We ran the study of adsorption in HSE06 (starting from r2SCAN's structures) on the tetragonal NiGa2O4 (110) surface (space group P4122, no. 91) (slab: large) and found that its OH adsorption energy (HSE06) is 0.04 eV.
We ran r2SCAN on the tetragonal Zr3As (130) surface (space group P42/n, no. 86) and found that its specific surface energy is 1.8 J/m^2.
When orthorhombic NaCaCuSi (space group Pmn21, no. 31) is calculated with DD-r2SCANH with spin-orbit coupling, the Eg^dir − Eg (DD-r2SCANH) is 0.02 eV.
We ran r2SCAN+rVV10 on orthorhombic Y2In12Sn10PTe23 (space group Imm2, no. 44) and found that its theoretical density is 6.47 g/cm3, its energy relative to competing phases is 62 meV per atom, its cohesive energy of the solid is 3.27 eV atom⁻¹ and its DOS at EF is 0.37 per eV per atom.